DFT results

| Crystal | Symmetry | Case | Method | Remark | Result | measured |
|---|---|---|---|---|---|---|
| hafnium silicate | Cmmm | -3% biaxial strain parallel to (001) | WC | - | calculated E_gap 2.0 eV | unstrained HfSiO4 (amorphous): band gap 6.0 eV |
| NaLi2As | Fm-3m | - | LDA | - | lattice parameter a 6.270 Å; density 3.012 g/cm³; avg. NN distance rNN 2.715 Å | - |
| BiFeSrBaO6 | F-43m | 6 GPa | PBEsol | not the ground state | highest spin moment of any atom 2.255 Bohr magnetons | - |
| α-quartz SiO2 | P3221 | +1% biaxial strain in the (0001) plane | PBE | - | frequency of the lowest Γ-point optical mode (negative values denote imaginary frequencies) 107.4 cm^-1; relative permittivity εr (electronic contribution, averaged over directions) 2.396; n_avg (long-wavelength limit, mean over directions) 1.548; Δn (ne − no) 0.005 | unstrained SiO2 (quartz, P3121): refractive index 1.55 (average index), size of the birefringence 0.009 (approximate value); unstrained SiO2 (α-quartz, P3121): electronic permittivity 2.4 |
| AlScLa2O6 | Pm | - | PET-OMat-S (machine-learned potential) | - | bulk modulus B0 89 GPa | - |
| perovskite gadolinium scandate | - | +1% biaxial strain parallel to (001) | rigid-ion Morse (force field) | - | total energy per atom referenced to zero strain 2.248 meV per atom; average in-plane stress (σxx + σyy)/2 (tensile > 0) 2.787 GPa | - |
| Bi2Sb4Se2Te7 | Cm | - | PET-MAD-S 1.6+D3(BJ) (machine-learned potential) | - | frequency of the lowest Γ-point optical mode (negative values denote imaginary frequencies) 36.81 cm^-1 | - |
| HfSrSb6 | Cm | - | PBE | doubtful | longest Hf–X distance (X = first-shell neighbor) 3.429 Å | - |